First-principles data

LDA run on Y₂Sc₂Ge₂N (space group I4/mmm), (100) face, 6.4 Å slab (remark: doubtful: it includes the strain energy of another functional's geometry) finished: γ_surf = 1.73 J m⁻²
TM run on TiCrN₂ (space group P3̄m1) (remark: not the ground state) finished: mean density of states in a window of roughly ±0.4 eV centred on E_F = 0.440 states/eV per atom, spin polarization around the Fermi energy = 25.58 %, largest local magnetic moment (spin contribution) = 2.725 μB